DFT results

gallium oxide in C2/m, β-gallia-type structure, axes b < c < a, β = 104°, in uniaxial strain normal to (001), lateral lattice held | DFT (r2SCAN) (remark: past the first instability in r2SCAN) | strain energy (at 10.5% tensile strain) 110.5 meV/atom | strain energy (at 11.2% tensile strain) 125.2 meV/atom | strain energy (at 11.6% tensile strain) 132.5 meV/atom | strain energy (at 12% tensile strain) 139.2 meV/atom
the gas-phase reaction MoOCl4 + SiH(OSiH3)3 → MoH(OSi(OSiH3)3)Cl4, second reactant: a molecular model of a hydride; surface modeled: silica | ωB97X-D3(BJ) (ωB97X-V for some structures) (remark: a species has a lower, rearranged form) | reaction entropy at 298 K and 1 bar -170.4 J/(mol K) | zero-point contribution to the reaction enthalpy 2.6 kJ/mol
ruthenium aluminide in Pm-3m, Ir_Ru | r²SCAN + defect scattering theory (remark: not checked against measurements; spin-orbit coupling would change it) | residual resistivity in the dilute limit 0.343 μΩ cm per at.%
bare alpha-Al2O3 (0001), surface O atom (bonded to H and 3 Al; donating an H bond to O; 0.1 Å below the adsorbate-free surface's top heavy atom) beside reacted EtCOOH (split into C3H5O2 (on Al) and H (on O)), coverage 0.73 per nm² | r²SCAN ΔSCF on r²SCAN+rVV10 geometries (remark: other products may be lower) | core-level O 1s binding energy (from the vacuum level of the adsorbate-free surface, calibrated to one measured line) 537.25 eV | core-level O 1s binding-energy shift (relative to the substrate's own line) 1.91 eV | initial-state part of the O 1s shift (relative to the substrate's own line) 1.33 eV | final-state (screening) part of the O 1s shift (relative to the substrate's own line) 0.58 eV
zinc-blende InP in F-43m, Fe on In's site, net spin 5 μB at charge 0 and 4 μB at charge -1 | hybrid DFT (HSE06) (remark: this level is far from its measurements; such values missed their lab check) | emission width at 0 K (electron capture at charge 0) 0.13 eV | emission width at 0 K (hole capture at charge -1) 0.13 eV
C in Fd-3m, Al on C's site, charge -1, no free-carrier scattering, 1e20 defects/cm³ | HSE06 (partly with r²SCAN force constants) + T-matrix and Boltzmann transport (remark: the same calculation in r2SCAN missed its lab check on dopants that give free carriers) | mean phonon-defect scattering rate from the force-constant change alone (4 THz) 0.18 ns⁻¹ | mean phonon-defect scattering rate from the force-constant change alone (6 THz) 0.98 ns⁻¹ | mean phonon-defect scattering rate from the force-constant change alone (8 THz) 3.4 ns⁻¹ | mean phonon-defect scattering rate from the force-constant change alone (12 THz) 28 ns⁻¹ | mean phonon-defect scattering rate from the force-constant change alone (16 THz) 200 ns⁻¹ | mean phonon-defect scattering rate from the force-constant change alone (24 THz) 98 ns⁻¹
wurtzite Al0.75Sc0.25N with Hf on 6.25% of the cation sites and compensating vacancies on 2.08% of the cation sites, (0001) film at +2% biaxial strain, one quasi-random Al32Sc12Hf3N48 cell | r²SCAN+rVV10 | effective coordination number of N 3.7 | mean bond length of N 1.959 Å
bare W(110), reaction MoOCl4 → MoOCl3* + Cl* at a full inhibitor layer of trimethoxy(propyl)silane (bound by Si(nPr)(OMe)3 → SiC5H13O2* + CH2O* + ½ H2; 2.0 per nm²), 1.48 nm² cell, gas at 10 Pa | transition-state theory on optB88-vdW//r²SCAN+rVV10 (remark: not checked against measurements; each molecule is taken to wait as the bound ion; the adsorbed precursor is ionized, so this holds only at about one per cell; the inhibitors move aside, over an unknown barrier; with estimated vibrations) | Arrhenius activation energy of the reaction from the adsorbed state (400 °C) 0.59 eV | log10 of the rate constant of the reaction from the adsorbed state in s⁻¹ (400 °C) 7.4 | log10 of the forward rate per site in s⁻¹, ignoring the reverse reaction (400 °C) 4.1
gas-phase reaction RuO4 + Si(NH2)(OSiH3)3 → RuO3(OSi(OSiH3)3)(NH2), second reactant: a molecular model of an amino group on oxide; surface modeled: silicon oxynitride | ωB97X-D3(BJ) (remark: a species has a lower, rearranged form) | Hirshfeld charge on the Ru in the product 1.03 e | Hirshfeld charge on the Si at the reaction site in the product 0.57 e
amorphous InGaZnO4 of low density (5.24 g/cm³), Ga atom (with a share of the trapped electrons; neighbours O at 1.86, 1.88 and 1.88 Å; nearest metal In at 2.70 Å; 3.15 Å from the defect) at interstitial H (charge -1; as a hydroxyl; nearest metals In at 2.4 Å, In at 2.5 Å, Zn at 2.6 Å, Zn at 2.8 Å and Ga at 3.1 Å) | LAK ΔSCF on r²SCAN geometries (remark: not checked against measurements; a learned potential made the glass; metals trap two of the electrons, and in HSE06 such forms are almost never as stable as charge +1; includes a lasting rearrangement of the glass; without the cell's charged background, about 0.2 eV higher per unit of positive charge) | core-level Ga 2p binding-energy shift (relative to its element's mean in the defect-free film) -0.77 eV
clean Si(001)-(2×1) surface, reaction PH2C(CH3)3(g) → PHC(CH3)3* + H* (dissociative adsorption) at neighbouring atoms of two dimers in one row (bare Si and bare Si), 2.36 nm² cell | rev-vdW-DF2//r²SCAN+rVV10 (remark: r2SCAN+rVV10 missed its lab check on barriers; the path was followed in a higher electronic state) | activation barrier (from the adsorbed state) 0.51 eV | transition-state energy (relative to the separated reactants) -1.12 eV | reverse barrier 0.80 eV
β-Si3N4(0001) bearing 6.0 NH2 groups and 6.0 NH groups per nm², reaction Hf-N-H* + Si2Cl6 → Hf-N-Si(SiCl3)Cl2* + HCl (next cycle's ligand exchange; following N-H* + HfCl4 → N-HfCl3* + HCl and then N-HfCl3* + NH3 → N-HfCl2(NH2)* + HCl and then N-HfCl2(NH2)* + NH3 → N-HfCl(NH2)2* + HCl and then N-HfCl(NH2)2* + NH3 → N-Hf(NH2)3* + HCl; the grafted Hf is bonded to one N and two NH2 of the surface; SiCl3 = trichlorosilyl), 1.50 nm² cell | rev-vdW-DF2//r²SCAN+rVV10 (remark: not checked against measurements) | adsorption energy before reaction (negative if bound) -1.59 eV | reaction energy (from the separated reactants to the separated products) -0.51 eV | reaction energy (from the separated reactants to the separated products, at the best site found) -1.14 eV
CH3C(CH2)CH2* dissociation to CH3C(CH)CH2* + H* on the Al3Sc(111) surface exposing both Al and Sc | optB88-vdW//rev-vdW-DF2 (remark: not checked against measurements) | reaction energy (each species adsorbed separately) -0.26 eV
porous organosilicate glass (SiCOH) with two methyl groups to three Si (modelled as Si27C18O45H54), reaction Si-O + HBr → Si-Br + H-O of one molecule with one Si-O bond, lowest found in a search over such bonds | rev-vdW-DF2 on r²SCAN+rVV10 geometries (remark: barely checked against measurements; the glass is a bond-switching model; probably about 0.2 eV too low, to judge by coupled cluster on molecules) | transition-state energy (relative to the free gas and the empty glass) 0.71 eV
C40 molybdenum disilicide, Al_i | r²SCAN with HSE06 band edges (remark: an unsure finite-size correction; a charge may not be stable; a lower state may be missing; the guest may have taken a host atom's site; this method missed its lab check on levels) | zero phonon line (electron capture at charge +2) 0.28 eV | relaxation energy (electron capture at charge +2) 0.08 eV | emission width at 300 K (electron capture at charge +2) 0.15 eV
slab of hexagonal wurtzite ZnO(0001) in contact on both sides with the (0001) surface of short-circuited ruthenium electrodes, 8 cation planes thick, hcp Ru strained to fit the film, abrupt single-domain model, at the interface that the polarization points away from | r²SCAN+rVV10 (remark: not checked against measurements) | areal density of contacts from the film's O to the electrode's Ru 11.1 per nm² | shortest length of contacts from the film's O to the electrode's Ru 2.17 Å | mean length of contacts from the film's O to the electrode's Ru 2.18 Å | areal density of contacts from the film's Zn to the electrode's Ru 22.2 per nm² | shortest length of contacts from the film's Zn to the electrode's Ru 2.73 Å | mean length of contacts from the film's Zn to the electrode's Ru 3.10 Å
Nd-doped layered hexagonal GaN (4.17% of cation sites, layers held flat), stress-free, one quasi-random Ga46Nd2N48 cell | HSE06 on r²SCAN+rVV10 geometries (remark: not checked against measurements) | energy relative to the wurtzite phase 464.3 meV per formula unit
CH3N(CH3)CH2CHN(CH2)CH3* dissociation to CH3N(CH3)CH2CHN(CH)CH3* + H* on the CoAl(110) surface exposing both Al and Co | harmonic transition-state theory on RPBE//rev-vdW-DF2 | log10 of the forward rate constant in s⁻¹ (200 °C) 9.9 | log10 of the forward rate constant in s⁻¹ (300 °C) 10.6 | log10 of the forward rate constant in s⁻¹ (400 °C) 11.1 | log10 of the backward rate constant in s⁻¹ (300 °C, per site at unit coverages) 4.4
rearranged configuration of a-Ta2O5 with surface OH after HF adsorption at 3.1 molecules/nm², 1.27 nm² cell | r²SCAN+rVV10 (remark: one patch of a glass that a learned potential made) | mean Bader charge before the modification (surface Ta bonded to 1 F of the added atoms) 3.02 e | mean Bader charge after the modification (surface Ta bonded to 1 F of the added atoms) 3.11 e | mean length of the intact back bonds to O before the modification (surface Ta bonded to 1 F of the added atoms) 1.970 Å | mean length of the intact back bonds to O after the modification (surface Ta bonded to 1 F of the added atoms) 1.991 Å
interstitial F at the RuAl(110)/Ti-terminated TiN(111) interface, most stable site, one solute atom per 1.64 nm², matched at 13:21 surface cells, rotated by 11.3°, TiN strained by 1.7% and -1.2% | DFT (r2SCAN) (remark: an idealized interface, with no sites tried inside the TiN) | Voronoi volume of the F solute 10.3 Å³
adsorbate-free Ir (111) facet, surface Ir atom (bonded to H and 9 Ir; level with the adsorbate-free surface's top heavy atom; one of 5 alike) beside reacted H2Se (split into Se (on Ir) and 2 × H (on Ir)), coverage 0.98 per nm² | r²SCAN ΔSCF on r²SCAN+rVV10 geometries (remark: its lab check passed, but had no case like this; other products may be lower) | core-level Ir 4f7/2 binding energy (from the Fermi level, calibrated to one measured line) 60.35 eV | core-level Ir 4f7/2 binding-energy shift (relative to the substrate's own line) -0.45 eV | initial-state part of the Ir 4f7/2 shift (relative to the substrate's own line) -0.45 eV | final-state (screening) part of the Ir 4f7/2 shift (relative to the substrate's own line) 0.00 eV
aqueous oxidation of the Si-Si bond of SiH(OH)-SiH2 in the ring SiH(OH)(SiH2)3 (a cluster model of amorphous silicon) by peracetic acid, 3 further explicit waters, etchant at 1 mol/L, multistep oxidation | ωB97M-V/SMD//B3LYP-D4 (remark: this method missed its lab check; the change with temperature is unreliable) | Gibbs energy barrier at 80 °C (largest rise from the reactants or any minimum reached first) 83.6 kJ/mol | log10 of the Eyring rate per bond in s⁻¹ (80 °C, 1 mol/L of etchant) 0.5
the gas-phase dissociative ionization e⁻ + GaHFCl → GaFCl⁺ + H + 2 e⁻ | r²SCAN-D4//ωB97X-D3(BJ) (remark: not checked against measurements) | thermochemical threshold energy at 0 K 11.99 eV
amorphous HfO2 surface with an OH density of 6.7 nm⁻², reaction O-H* + AlMe2(OiPr) → O-AlMe2* + iPrOH (AlMe2(OiPr) = isopropoxodimethylaluminium), 1.19 nm² cell, gas at 10 Pa | transition-state theory on HSE06-D3(BJ)//r²SCAN+rVV10 (remark: r2SCAN+rVV10 missed its lab check on sticking probabilities; includes a rearrangement of the surface; one patch of a glass that a learned potential made) | log10 of the net rate per site in s⁻¹, ignoring competing reactions (150 °C) 4.4 | log10 of the net rate per site in s⁻¹, ignoring competing reactions (250 °C) 4.3 | log10 of the net rate per site in s⁻¹, ignoring competing reactions (350 °C) 4.3 | log10 of the net rate per site in s⁻¹, ignoring competing reactions (450 °C) 4.3
GaN (wurtzite), Y content 8.33% of cation sites, (0001) film at -3% biaxial strain, one quasi-random Ga44Y4N48 cell, single domain | r²SCAN+rVV10 (remark: this method missed its lab check) | piezoelectric constant d33,f of a clamped film (along its normal) 1.52 pm/V
titanium disilicide in Fddd, cleavage along the (011) plane, C54 structure, axes b < a < c | DFT (r2SCAN) (remark: this method missed its lab check; r2SCAN probably overstates the clean faces' magnetism; leaves out plastic flow and lattice trapping) | Griffith mode-I fracture toughness (lowest over the crack front's directions) 1.08 MPa m^0.5 | Griffith mode-I fracture toughness (highest over the crack front's directions) 1.13 MPa m^0.5
tetragonal (P42/nmc) Hf0.5Zr0.5O2:B with B at a cation-site fraction of 6.25% and compensating V_O at an O-site fraction of 1.56%, stress-free, one quasi-random Hf15Zr15B2O63 cell | r²SCAN+rVV10 (remark: the tetragonal cell is distorted, and is tetragonal only on average) | volume per cation site 33.24 Å³
gas-phase reaction ZnH(NMe2) → Zn + HNMe2 | PBE0-D3(BJ) (remark: not checked against measurements) | activation enthalpy at 298 K (one step) 229.7 kJ/mol | activation entropy at 298 K and 1 bar (one step) 4 J/(mol K)
reaction MoHCp(CO)3* → MoH(cyclo[CCHCHCHCH])(CO)3* + H* on Mo(110) | r²SCAN+rVV10//rev-vdW-DF2 (remark: this method puts whole depositions too far uphill) | reaction energy (each species adsorbed separately) -0.10 eV
association equilibrium [MoO4]²⁻ + H3PO4 ⇄ [MoO2(PO4)(OH)(H2O)]²⁻ in aqueous medium, ligand, in any protonation state: phosphate | ωB97M-V/SMD//B3LYP-D4 with 12 explicit outer waters plus a DLPNO-CCSD(T) correction found without them (remark: not checked against measurements, and ωB97M-V/SMD's mean absolute error on binding constants is 1.8 log units) | log10 of the equilibrium constant at 25 °C 1.0
interstitial oxygen in amorphous indium gallium oxide (In:Ga = 1:5), at a site where it rests at charge 0 as a peroxide ion, with O bonded to Ga at 1.99 Å, Ga at 2.07 Å, and O bonded to Ga at 1.88 Å, Ga at 2.34 Å, Fermi level at the conduction band minimum, against ½O2 | HISS (remark: a learned potential made the glass; not checked against measurements, and a related check on crystals missed; one site in one model) | formation energy (charge 0) 0.91 eV | formation energy (charge -2) -3.80 eV
magnesium- and hafnium-codoped wurtzite Al0.75Sc0.25N, with 4.17% and 4.17% of cation sites occupied, respectively, stress-free, one quasi-random Al32Sc12Hf2Mg2N48 cell | DFT (LDA) (remark: not checked against measurements) | lattice constant a 3.238 Å | lattice constant c 4.938 Å